Simulation summary

| Compound | System | Theory | Remark | Result | experimental value |
|---|---|---|---|---|---|
| YSb (100) (Fm$\bar{3}$m)/Sn (100) (I4$_{1}$/amd) junction | - | r²SCAN+rVV10 | - | work of separation 0.75 J/m²; shortest distance across 3.08 Å; contact potential 0.00 eV | - |
| W (110) on BeO (10$\bar{1}$0) (wurtzite structure) | - | r²SCAN+rVV10 with HSE06 band edges | - | electron barrier 5.24 eV | - |
| AuGa2 on 3C-SiC(001) | - | r²SCAN with HSE06 band edges | this method failed its lab check | electron barrier 0.56 eV; hole barrier 1.67 eV | - |
| β-Ga$_{1.25}$Al$_{0.75}$O$_{3}$/β-Al$_{0.5}$In$_{0.25}$Ga$_{1.25}$O$_{3}$ interface, strained to β-Al$_{0.5}$In$_{0.25}$Ga$_{1.25}$O$_{3}$ (010) | - | a dielectric-dependent hybrid+SOC | - | electron barrier from the first layer into the second -0.512 eV; calculated first layer's gap 5.718 eV; calculated second layer's gap 5.135 eV | - |
| Hf(0001) on Al2O3(100) (β-gallia structure) | - | r²SCAN+rVV10 with HSE06 band edges | - | electron barrier 1.67 eV | - |
| monolayer BiOI on Pt(111) | - | r²SCAN+rVV10 | - | unrelaxed work of separation 0.623 J/m²; spacing 2.762 Å; work function of the contact 5.834 eV; change of vacuum level on adding the sheet -1.172 eV | - |
| I4/mmm OsAl2(001) on F-43m ZnSe(110) | - | r²SCAN+rVV10 with HSE06 band edges | - | valence offset (film less substrate) 0.79 eV; conduction offset (film less substrate) -0.52 eV | - |
| monolayer HfNI stacked on monolayer ZrS$_{3}$ | - | r²SCAN+rVV10 with HSE06 band edges | - | electron barrier from the lower sheet into the upper 0.763 eV | - |
| ScAl$_{3}$ (110) (Pm$\bar{3}$m)/SnO$_{2}$ (100) (P4$_{2}$/mnm) junction | - | r²SCAN+rVV10 | this method failed a lab check: work of separation | work of separation 3.00 J/m² | - |
| B in place of Si at the interface of TiSi(111) on Si(001) | 1.12×10¹⁴ per cm² | DFT (r2SCAN) | an idealized interface; this method failed its lab check | energy relative to the main interface site (in place of Si, in the interior of Si) 1.06 eV; energy relative to the main interface site (in place of Si, in the seventh atomic layer of Si) 0.89 eV; energy relative to the main interface site (in place of Si, in the third atomic layer of Si) 0.36 eV; energy relative to the main interface site (in place of Si, in the second atomic layer of Si) 0.37 eV; energy relative to the main interface site (in place of Si, in the first atomic layer of Si) 0.53 eV; energy relative to the main interface site (in place of Si, in the first atomic layer of TiSi) 0.00 eV | - |
| Bi$_{0.5}$La$_{0.5}$ScO$_{3}$/AgNbO$_{3}$ interface, strained to GdScO$_{3}$ (001) | - | a dielectric-dependent hybrid+SOC | this method failed a lab check: barrier for electrons | electron barrier from the first layer into the second -1.585 eV | - |
| Ru (0001) on HfC (110) (rock salt structure) | - | r²SCAN+rVV10 | - | spacing 1.64 Å | - |
| Zr$_{0.9}$Er$_{0.1}$O$_{1.95}$ on a 4H-SiC substrate | - | r²SCAN with hybrid band edges | a learned potential made the glass; 4f levels left out | hole barrier 2.137 eV | - |
| Pm-3m LiTl(110) on I-42d ZnSnAs2(110) | - | r²SCAN+rVV10 with HSE06 band edges | this method failed a lab check: a barrier's change between two metals on one substrate | electron barrier 0.10 eV; hole barrier 0.54 eV | - |
| Hf$_{0.9}$Si$_{0.1}$O$_{1.45}$N$_{0.36}$ on a SiGe substrate | - | dielectric-dependent PBE0 | a learned potential made the glass; this method failed its lab check | calculated insulator gap 4.941 eV | - |
| interstitial H at the NiGe(001)/Ge(001) interface | incorporated dose: 1.03x10^14 at/cm2 | DFT (r2SCAN) | the contact is strongly strained; an idealized interface; this method failed its lab check | energy relative to the main interface site (as an interstitial, in the interior of Ge) 1.65 eV; energy relative to the main interface site (as an interstitial, in the interface) 0.00 eV; energy relative to the main interface site (as an interstitial, in the interior of NiGe) 0.84 eV | - |
| Hf$_{0.9}$B$_{0.1}$O$_{1.95}$ on a ML MoS$_{2}$ substrate | - | DFT (r2SCAN) | a learned potential made the glass; this method failed its lab check | insulator density 8.177 g/cm³; insulator's optical permittivity 3.828 | - |
| AlSb (110) (F$\bar{4}$3m)/GaSb (110) (F$\bar{4}$3m) interface | - | r²SCAN+rVV10 with HSE06 band edges | - | valence offset (film less substrate) -0.49 eV | the interface of GaSb with AlSb: valence band offset = 0.4 eV (GaSb's edge is the higher, 300 K) |
| BaSrTi$_{2}$O$_{6}$ (110) (I4mm) [perovskite (100)]/Ba$_{2}$MgWO$_{6}$ (100) (Fm$\bar{3}$m) junction | - | r²SCAN+rVV10 | - | work of separation 2.91 J/m²; shortest distance across 1.86 Å; interface dipole 2.63 eV | - |
| Cmcm Zr3AlN(010) on Cmc21 Sr2Nb2O7(010) | - | r²SCAN+rVV10 | this method failed a lab check: work of separation | work of separation 2.27 J/m² | - |
| VN (100) (Fm$\bar{3}$m)/Sr$_{2}$Ta$_{2}$O$_{7}$ (010) (Cmcm) junction | - | r²SCAN+rVV10 | this method failed a lab check: work of separation | work of separation 1.06 J/m² | - |
| interface between largely disordered BaRe and HfO$_{2}$ | - | DFT (r2SCAN) | a learned potential made the glass | work function of the parted electrode 2.451 eV; unrelaxed work of separation 2.651 J/m² | - |
| TmIn$_{3}$ (100) (Pm$\bar{3}$m) on a ScBO$_{3}$ (10$\bar{1}$4) (R$\bar{3}$c) substrate | - | r²SCAN+rVV10 with HSE06 band edges | this method failed a lab check: a barrier's change between two metals on one substrate; 4f levels left out | electron barrier 1.36 eV; hole barrier 4.96 eV | - |
| Pd (111)/ML GaTe junction | - | r²SCAN+rVV10 | - | unrelaxed work of separation 1.451 J/m²; spacing 2.352 Å; work function of the contact 5.371 eV; change of vacuum level on adding the sheet -0.899 eV | - |